Relaxed structures from a DFT study of In on Au's site at the 1/2⟨110⟩ 60° dislocation in Au (Fm-3m)

They can include metastable forms and reference structures, such as a clean host or a free molecule. Learned potentials proposed many of the starting structures, and made any amorphous part.

The defect in the dipole's cell (Au629In), relaxed in PBEsol with the first 417 atoms held:
630
Lattice="43.9403 0 -0.7218 1.2405 28.2963 0.7132 0 0 8.6613" pbc="T T T"
Au 25.762 1.048 -0.359
Au 20.598 1.246 -0.286
Au 27.482 3.318 -0.309
Au 22.343 3.484 -0.265
Au 42.462 10.467 -0.264
Au 29.203 5.614 -0.243
Au 34.266 5.583 -0.192
Au 24.117 5.735 -0.234
Au 30.933 7.942 -0.177
Au 25.957 8.037 -0.189
Au 40.888 8.031 -0.162
Au 37.557 10.347 -0.157
Au 35.922 7.942 -0.146
Au 32.637 10.303 -0.128
Au 27.719 10.375 -0.126
Au 29.42 12.727 -0.066
Au 24.541 12.894 -0.036
Au 31.095 15.093 -0.016
Au 26.217 15.231 0.034
Au 21.354 15.452 0.074
Au 27.898 17.572 0.098
Au 23.052 17.79 0.144
Au 24.841 20.127 0.2
Au 19.93 20.302 0.224
Au 26.924 22.434 0.218
Au 28.719 24.678 0.228
Au 3.418 10.666 0.269
Au 21.758 22.606 0.272
Au 23.527 24.86 0.304
Au 25.272 27.098 0.326
Au 1.867 8.208 0.388
Au 20.11 27.293 0.397
Au 0.494 5.775 0.713
Au 4.097 3.591 0.917
Au 28.332 0.979 1.065
Au 23.183 1.144 1.118
Au 7.662 1.351 1.085
Au 30.035 3.273 1.136
Au 18.012 1.334 1.193
Au 12.848 1.4 1.218
Au 24.919 3.391 1.15
Au 19.751 3.582 1.217
Au 31.735 5.588 1.218
Au 26.666 5.664 1.198
Au 21.545 5.822 1.233
Au 5.761 5.899 1.224
Au 43.357 8.107 1.224
Au 40.011 10.398 1.245
Au 9.334 3.659 1.262
Au 14.542 3.7 1.284
Au 36.798 5.597 1.295
Au 16.305 5.97 1.303
Au 33.429 7.931 1.283
Au 28.44 7.978 1.257
Au 38.409 7.977 1.301
Au 23.492 8.119 1.263
Au 18.646 8.322 1.307
Au 30.175 10.324 1.317
Au 35.1 10.313 1.308
Au 25.274 10.454 1.323
Au 41.872 5.698 1.374
Au 11.007 5.981 1.366
Au 9.122 8.33 1.445
Au 13.89 8.419 1.369
Au 20.42 10.669 1.357
Au 15.572 10.831 1.417
Au 31.869 12.694 1.362
Au 26.977 12.796 1.392
Au 22.11 13.006 1.426
Au 10.721 10.801 1.496
Au 12.356 13.234 1.533
Au 17.24 13.196 1.471
Au 28.654 15.142 1.455
Au 23.786 15.341 1.499
Au 18.917 15.545 1.533
Au 5.866 10.718 1.619
Au 7.485 13.149 1.627
Au 9.132 15.587 1.625
Au 14.023 15.634 1.564
Au 25.477 17.678 1.568
Au 20.619 17.889 1.6
Au 10.79 18.008 1.618
Au 15.715 18.008 1.606
Au 27.253 20.022 1.619
Au 12.456 20.394 1.639
Au 9.081 22.722 1.625
Au 7.237 27.334 1.633
Au 4.296 8.295 1.67
Au 22.399 20.224 1.661
Au 17.445 20.357 1.665
Au 24.326 22.521 1.693
Au 14.144 22.739 1.703
Au 19.211 22.674 1.725
Au 26.117 24.762 1.71
Au 10.732 25.063 1.705
Au 27.858 27.006 1.732
Au 0.971 10.565 1.813
Au 20.953 24.951 1.775
Au 15.841 25.058 1.786
Au 22.688 27.201 1.808
Au 12.407 27.382 1.825
Au 17.54 27.356 1.858
Au 3.093 5.848 2.314
Au 5.052 1.319 2.366
Au 25.762 1.048 2.528
Au 20.598 1.246 2.601
Au 10.262 1.38 2.627
Au 27.482 3.318 2.578
Au 22.343 3.484 2.622
Au 6.723 3.623 2.591
Au 29.203 5.614 2.644
Au 42.462 10.467 2.623
Au 15.429 1.388 2.66
Au 11.938 3.695 2.737
Au 17.148 3.66 2.698
Au 34.266 5.583 2.695
Au 24.117 5.735 2.653
Au 18.942 5.908 2.709
Au 30.933 7.942 2.711
Au 35.922 7.942 2.741
Au 25.957 8.037 2.698
Au 40.888 8.031 2.725
Au 21.054 8.219 2.725
Au 37.557 10.347 2.73
Au 8.383 5.939 2.796
Au 13.651 5.997 2.784
Au 11.514 8.386 2.846
Au 16.263 8.397 2.781
Au 32.637 10.303 2.759
Au 27.719 10.375 2.761
Au 22.843 10.556 2.78
Au 17.998 10.77 2.828
Au 29.42 12.727 2.821
Au 13.146 10.839 2.897
Au 24.541 12.894 2.851
Au 19.678 13.114 2.891
Au 14.798 13.238 2.943
Au 31.095 15.093 2.871
Au 26.217 15.231 2.922
Au 6.713 8.3 2.967
Au 8.297 10.752 2.992
Au 9.92 13.196 3.019
Au 21.354 15.452 2.961
Au 11.576 15.624 3.033
Au 16.472 15.608 2.99
Au 27.898 17.572 2.985
Au 23.052 17.79 3.031
Au 18.173 17.963 3.049
Au 5.044 13.1 3.134
Au 6.69 15.538 3.118
Au 8.333 17.971 3.086
Au 13.252 18.023 3.052
Au 24.841 20.127 3.087
Au 19.93 20.302 3.111
Au 9.963 20.378 3.069
Au 14.952 20.387 3.098
Au 26.924 22.434 3.105
Au 11.613 22.74 3.112
Au 28.719 24.678 3.115
Au 8.168 25.039 3.072
Au 3.418 10.666 3.156
Au 21.758 22.606 3.159
Au 16.676 22.719 3.165
Au 23.527 24.86 3.191
Au 18.393 25.019 3.232
Au 13.289 25.069 3.204
Au 25.272 27.098 3.213
Au 9.827 27.364 3.191
Au 1.867 8.208 3.275
Au 20.11 27.293 3.284
Au 14.975 27.384 3.3
Au 0.494 5.775 3.6
Au 4.097 3.591 3.804
Au 28.332 0.979 3.952
Au 23.183 1.144 4.005
Au 7.662 1.351 3.972
Au 30.035 3.273 4.023
Au 24.919 3.391 4.037
Au 18.012 1.334 4.08
Au 12.848 1.4 4.105
Au 19.751 3.582 4.104
Au 9.334 3.659 4.149
Au 31.735 5.588 4.105
Au 26.666 5.664 4.085
Au 21.545 5.822 4.12
Au 5.761 5.899 4.111
Au 28.44 7.978 4.144
Au 43.357 8.107 4.111
Au 40.011 10.398 4.132
Au 14.542 3.7 4.171
Au 36.798 5.597 4.182
Au 16.305 5.97 4.191
Au 33.429 7.931 4.17
Au 38.409 7.977 4.188
Au 23.492 8.119 4.15
Au 18.646 8.322 4.194
Au 30.175 10.324 4.204
Au 35.1 10.313 4.195
Au 25.274 10.454 4.21
Au 20.42 10.669 4.245
Au 31.869 12.694 4.249
Au 41.872 5.698 4.261
Au 11.007 5.981 4.253
Au 9.122 8.33 4.332
Au 13.89 8.419 4.257
Au 15.572 10.831 4.304
Au 26.977 12.796 4.279
Au 22.11 13.006 4.313
Au 28.654 15.142 4.342
Au 10.721 10.801 4.383
Au 12.356 13.234 4.42
Au 17.24 13.196 4.358
Au 23.786 15.341 4.386
Au 18.917 15.545 4.42
Au 5.866 10.718 4.506
Au 7.485 13.149 4.514
Au 9.132 15.587 4.512
Au 14.023 15.634 4.451
Au 25.477 17.678 4.455
Au 20.619 17.889 4.487
Au 10.79 18.008 4.505
Au 15.715 18.008 4.493
Au 27.253 20.022 4.506
Au 22.399 20.224 4.548
Au 12.456 20.394 4.526
Au 9.081 22.722 4.512
Au 7.237 27.334 4.52
Au 4.296 8.295 4.557
Au 17.445 20.357 4.552
Au 24.326 22.521 4.58
Au 14.144 22.739 4.59
Au 19.211 22.674 4.612
Au 26.117 24.762 4.597
Au 10.732 25.063 4.592
Au 27.858 27.006 4.62
Au 0.971 10.565 4.7
Au 20.953 24.951 4.662
Au 15.841 25.058 4.673
Au 22.688 27.201 4.695
Au 12.407 27.382 4.712
Au 17.54 27.356 4.746
Au 3.093 5.848 5.201
Au 5.052 1.319 5.253
Au 25.762 1.048 5.415
Au 20.598 1.246 5.488
Au 10.262 1.38 5.514
Au 15.429 1.388 5.547
Au 27.482 3.318 5.465
Au 22.343 3.484 5.51
Au 6.723 3.623 5.478
Au 29.203 5.614 5.531
Au 24.117 5.735 5.54
Au 42.462 10.467 5.51
Au 11.938 3.695 5.624
Au 17.148 3.66 5.586
Au 34.266 5.583 5.582
Au 18.942 5.908 5.596
Au 30.933 7.942 5.598
Au 35.922 7.942 5.628
Au 25.957 8.037 5.586
Au 40.888 8.031 5.612
Au 21.054 8.219 5.612
Au 32.637 10.303 5.647
Au 37.557 10.347 5.617
Au 27.719 10.375 5.648
Au 8.383 5.94 5.683
Au 13.651 5.997 5.671
Au 11.514 8.386 5.733
Au 16.263 8.397 5.668
Au 22.843 10.556 5.667
Au 17.998 10.77 5.715
Au 29.42 12.727 5.709
Au 24.541 12.894 5.738
Au 13.145 10.839 5.784
Au 19.678 13.114 5.778
Au 14.798 13.238 5.83
Au 31.095 15.093 5.758
Au 26.217 15.231 5.809
Au 21.354 15.452 5.848
Au 6.713 8.3 5.855
Au 8.297 10.752 5.879
Au 9.92 13.196 5.906
Au 11.576 15.624 5.92
Au 16.472 15.608 5.877
Au 27.898 17.572 5.872
Au 23.052 17.79 5.918
Au 13.252 18.023 5.939
Au 18.173 17.963 5.936
Au 3.418 10.666 6.043
Au 5.044 13.1 6.021
Au 6.69 15.538 6.005
Au 8.333 17.971 5.973
Au 24.841 20.127 5.974
Au 19.93 20.302 5.998
Au 9.963 20.378 5.956
Au 14.952 20.387 5.985
Au 26.924 22.434 5.992
Au 21.758 22.606 6.046
Au 11.613 22.74 5.999
Au 28.719 24.678 6.002
Au 8.168 25.039 5.959
Au 16.676 22.719 6.052
Au 23.527 24.86 6.078
Au 18.393 25.019 6.119
Au 13.289 25.069 6.091
Au 25.272 27.098 6.1
Au 9.827 27.364 6.078
Au 1.867 8.208 6.162
Au 20.11 27.293 6.171
Au 14.975 27.384 6.187
Au 0.494 5.775 6.487
Au 4.097 3.591 6.692
Au 28.332 0.979 6.839
Au 23.183 1.144 6.893
Au 7.662 1.351 6.859
Au 30.035 3.273 6.91
Au 24.919 3.391 6.925
Au 18.012 1.334 6.968
Au 12.848 1.4 6.992
Au 19.751 3.582 6.991
Au 9.334 3.659 7.037
Au 31.735 5.588 6.992
Au 26.666 5.664 6.973
Au 21.545 5.822 7.007
Au 5.761 5.899 6.998
Au 28.44 7.978 7.031
Au 23.492 8.119 7.038
Au 43.357 8.107 6.999
Au 40.011 10.398 7.019
Au 14.542 3.7 7.058
Au 36.798 5.597 7.069
Au 41.872 5.698 7.149
Au 11.007 5.981 7.14
Au 16.305 5.97 7.078
Au 33.429 7.931 7.057
Au 38.409 7.977 7.075
Au 18.646 8.322 7.081
Au 13.89 8.419 7.144
Au 30.175 10.324 7.091
Au 35.1 10.313 7.083
Au 25.274 10.454 7.098
Au 20.42 10.669 7.131
Au 31.869 12.694 7.136
Au 9.122 8.33 7.219
Au 15.572 10.831 7.191
Au 26.977 12.796 7.167
Au 22.11 13.006 7.2
Au 17.24 13.196 7.245
Au 28.654 15.142 7.23
Au 10.721 10.801 7.27
Au 12.356 13.234 7.307
Au 23.786 15.341 7.274
Au 18.917 15.545 7.307
Au 14.023 15.634 7.338
Au 25.477 17.678 7.343
Au 4.296 8.295 7.444
Au 5.866 10.718 7.393
Au 7.485 13.149 7.402
Au 9.132 15.587 7.399
Au 20.619 17.889 7.374
Au 10.79 18.008 7.392
Au 15.715 18.008 7.38
Au 27.253 20.022 7.394
Au 22.399 20.224 7.435
Au 12.456 20.394 7.413
Au 17.445 20.357 7.439
Au 9.081 22.722 7.399
Au 7.237 27.334 7.407
Au 24.326 22.521 7.468
Au 14.144 22.739 7.477
Au 19.211 22.674 7.499
Au 26.117 24.762 7.485
Au 20.953 24.951 7.549
Au 10.732 25.063 7.479
Au 27.858 27.006 7.507
Au 0.971 10.565 7.586
Au 15.841 25.058 7.56
Au 22.688 27.201 7.582
Au 12.407 27.382 7.599
Au 17.54 27.356 7.633
Au 5.052 1.319 8.14
Au 3.093 5.848 8.088
Au 10.262 1.38 8.401
Au 15.429 1.388 8.434
Au 6.723 3.623 8.365
Au 11.938 3.695 8.511
Au 17.148 3.66 8.472
Au 18.942 5.908 8.483
Au 21.054 8.219 8.499
Au 8.383 5.939 8.569
Au 13.651 5.997 8.558
Au 11.514 8.386 8.62
Au 16.263 8.397 8.555
Au 22.843 10.556 8.554
Au 17.998 10.77 8.602
Au 6.713 8.3 8.741
Au 13.146 10.839 8.671
Au 19.678 13.114 8.665
Au 14.798 13.238 8.717
Au 8.297 10.752 8.766
Au 9.92 13.196 8.793
Au 11.576 15.624 8.807
Au 16.472 15.608 8.764
Au 13.252 18.023 8.826
Au 18.173 17.963 8.823
Au 9.963 20.378 8.843
Au 8.168 25.039 8.846
Au 5.044 13.1 8.908
Au 6.69 15.538 8.892
Au 8.333 17.971 8.86
Au 14.952 20.387 8.872
Au 11.613 22.74 8.886
Au 16.676 22.719 8.939
Au 18.393 25.019 9.006
Au 13.289 25.069 8.977
Au 9.827 27.364 8.965
Au 14.975 27.384 9.074
Au 30.898 0.948 -0.383
Au 36.046 0.962 -0.279
Au 32.587 3.26 -0.287
Au 44.095 12.922 -0.325
Au 39.203 12.777 -0.189
Au 40.849 15.21 -0.209
Au 42.474 17.638 -0.233
Au 37.714 3.273 -0.136
Au 39.331 5.634 -0.102
Au 34.317 12.695 -0.105
Au 35.974 15.117 -0.093
Au 37.597 17.564 -0.074
Au 41.217 1.04 -0.032
Au 42.839 3.41 -0.016
Au 32.748 17.481 0.027
Au 39.174 20.038 -0.043
Au 29.638 19.937 0.143
Au 34.384 19.925 0.073
Au 32.187 22.331 0.141
Au 37.426 22.378 0.105
Au 33.916 24.633 0.179
Au 39.127 24.697 0.283
Au 30.439 26.949 0.264
Au 35.602 26.949 0.274
Au 40.828 26.969 0.615
Au 2.455 1.244 0.811
Au 42.857 22.451 0.769
Au 44.411 24.816 0.762
Au 33.465 0.95 1.084
Au 35.147 3.263 1.214
Au 41.648 12.835 1.192
Au 43.297 15.281 1.161
Au 38.642 0.966 1.322
Au 36.762 12.731 1.303
Au 38.41 15.168 1.297
Au 40.025 17.598 1.3
Au 41.589 20.005 1.263
Au 40.271 3.326 1.377
Au 33.537 15.085 1.393
Au 35.173 17.508 1.425
Au 43.798 1.139 1.465
Au 30.321 17.502 1.509
Au 36.767 19.976 1.473
Au 2.071 27.179 1.492
Au 32.011 19.904 1.553
Au 7.479 20.336 1.629
Au 34.808 22.338 1.558
Au 29.545 22.362 1.622
Au 40.08 22.419 1.611
Au 4.028 22.615 1.576
Au 31.317 24.635 1.64
Au 36.509 24.665 1.633
Au 5.611 24.986 1.571
Au 4.245 15.475 1.734
Au 5.878 17.914 1.685
Au 2.536 20.203 1.714
Au 33.019 26.932 1.697
Au 2.599 13.027 1.763
Au 0.979 17.75 1.837
Au 38.192 26.979 1.814
Au 41.784 24.683 2.112
Au 1.484 3.502 2.222
Au 43.409 27.061 2.161
Au 30.898 0.948 2.504
Au 44.02 20.11 2.541
Au 36.043 0.966 2.61
Au 32.587 3.26 2.6
Au 44.095 12.92 2.562
Au 39.203 12.778 2.698
Au 40.85 15.21 2.678
Au 42.476 17.637 2.653
Au 37.714 3.273 2.751
Au 39.331 5.635 2.785
Au 34.317 12.695 2.781
Au 35.974 15.117 2.794
Au 37.598 17.562 2.814
Au 39.171 20.026 2.844
Au 41.214 1.036 2.854
Au 42.837 3.409 2.871
Au 32.748 17.481 2.914
Au 29.638 19.937 3.031
Au 34.383 19.923 2.961
Au 32.176 22.33 3.03
Au 37.435 22.378 2.984
Au 1.486 22.537 2.998
Au 6.558 22.677 3.038
Au 3.047 24.909 2.971
Au 4.654 27.271 2.992
Au 5.003 20.278 3.099
Au 33.911 24.633 3.065
Au 3.427 17.843 3.194
Au 39.108 24.704 3.164
Au 30.439 26.949 3.151
Au 35.597 26.951 3.161
Au 1.8 15.39 3.25
Au 40.82 26.965 3.503
Au 42.844 22.449 3.644
Au 44.404 24.81 3.647
Au 2.453 1.243 3.697
Au 33.464 0.949 3.972
Au 43.297 15.278 4.047
Au 35.147 3.263 4.103
Au 41.648 12.835 4.08
Au 41.587 20.011 4.142
Au 38.641 0.965 4.21
Au 36.761 12.73 4.19
Au 38.409 15.166 4.185
Au 40.027 17.593 4.186
Au 40.271 3.326 4.263
Au 33.537 15.085 4.28
Au 35.173 17.509 4.312
Au 43.798 1.14 4.351
Au 30.321 17.501 4.396
Au 32.011 19.904 4.44
Au 36.767 19.979 4.358
Au 34.811 22.338 4.438
Au 2.065 27.176 4.378
Au 7.48 20.336 4.517
Au 29.544 22.362 4.511
Au 40.074 22.422 4.476
Au 4.032 22.614 4.46
Au 31.316 24.634 4.528
Au 36.502 24.666 4.516
Au 5.611 24.987 4.457
Au 2.598 13.027 4.649
Au 4.245 15.475 4.622
Au 5.878 17.914 4.573
Au 2.535 20.202 4.599
Au 33.018 26.932 4.585
Au 0.979 17.75 4.723
Au 38.191 26.975 4.701
Au 41.793 24.687 4.991
Au 43.411 27.064 5.048
Au 1.484 3.503 5.109
Au 30.897 0.948 5.392
Au 44.095 12.921 5.45
Au 44.024 20.109 5.424
Au 36.046 0.96 5.498
Au 32.587 3.259 5.487
Au 42.476 17.635 5.536
Au 37.713 3.273 5.638
Au 39.203 12.776 5.585
Au 40.849 15.209 5.565
Au 41.215 1.039 5.741
Au 39.331 5.634 5.672
Au 34.317 12.695 5.669
Au 35.973 15.117 5.681
Au 37.596 17.56 5.702
Au 39.176 20.017 5.72
Au 42.837 3.41 5.758
Au 32.748 17.481 5.8
Au 34.384 19.925 5.848
Au 29.638 19.937 5.918
Au 32.187 22.331 5.916
Au 37.435 22.378 5.865
Au 1.495 22.538 5.878
Au 6.556 22.677 5.927
Au 3.052 24.911 5.856
Au 4.657 27.272 5.878
Au 5.003 20.278 5.986
Au 33.914 24.632 5.953
Au 39.119 24.683 6.049
Au 30.44 26.949 6.038
Au 35.6 26.948 6.05
Au 1.799 15.39 6.137
Au 3.425 17.844 6.082
Au 40.824 26.964 6.389
Au 42.876 22.452 6.534
Au 44.421 24.819 6.532
Au 2.457 1.246 6.583
Au 33.465 0.949 6.859
Au 43.296 15.281 6.935
Au 35.147 3.262 6.988
Au 41.648 12.835 6.967
Au 41.598 20 7.027
Au 38.643 0.966 7.097
Au 36.762 12.73 7.077
Au 38.409 15.165 7.072
Au 40.026 17.593 7.075
Au 43.806 1.147 7.238
Au 40.271 3.327 7.151
Au 33.536 15.085 7.167
Au 35.172 17.51 7.199
Au 36.771 19.98 7.245
Au 30.322 17.502 7.283
Au 32.011 19.904 7.327
Au 34.819 22.338 7.327
Au 4.028 22.615 7.349
Au 5.612 24.987 7.344
Au 2.075 27.182 7.264
Au 7.479 20.336 7.404
Au 29.549 22.363 7.397
In 40.121 22.414 7.385
Au 31.318 24.635 7.415
Au 36.511 24.663 7.406
Au 2.599 13.027 7.537
Au 4.245 15.476 7.509
Au 5.878 17.915 7.46
Au 2.535 20.204 7.487
Au 33.02 26.932 7.472
Au 0.977 17.75 7.61
Au 38.201 26.968 7.587
Au 41.819 24.7 7.886
Au 43.427 27.077 7.934
Au 1.486 3.505 7.996
Au 44.025 20.107 8.318
Au 3.052 24.912 8.745
Au 1.49 22.538 8.773
Au 6.556 22.677 8.813
Au 4.658 27.272 8.766
Au 5.002 20.278 8.873
Au 1.799 15.39 9.024
Au 3.425 17.845 8.968
